DFT results

r2SCAN meta-GGA run on Ru2LaSi2N in #139 finished: enthalpy of formation = -1.03 eV per atom
PBEsol+SOC run on Eu2Pd3 in Immm finished: calculated band-gap energy = 0.00 eV
r2SCAN meta-GGA run on Hf-Pb compound HfPb2 in #129, constrained to the HfSb2 lattice finished: DOS within ~0.2 eV of EF = 0.590 states/eV per atom
DFT (PBEsol) run on TaV2SiC4 in P3m1, +2% biaxial strain in the (10-10) plane, other dimensions held finished: DOS within ~0.2 eV of EF = 0.634 states/eV per atom, total energy per atom referenced to zero strain = 13.83 meV/atom, half-trace of the in-plane stress tensor (compression negative) = 9.106 GPa
r2SCAN meta-GGA run on ZrSi3CGe3 in #25 finished: enthalpy of formation = 0.04 eV per atom
vdW-DF3-opt2 run on MgAg2Te2 (magnesium silver telluride) in #164 (remark: without LO-TO splitting) finished: maximum zone-center phonon frequency (no LO-TO splitting) = 194 cm^-1
SevenNet-0 (machine-learned potential) run on barium hexafluoroiridate(IV) (BaIrF6) in #166 finished: bulk elastic modulus = 47 GPa
DFT (PBEsol) run on SnCaSeO6 in #149 (remark: doubtful: two programs disagree under PBEsol) finished: Δn (ne − no) = -0.201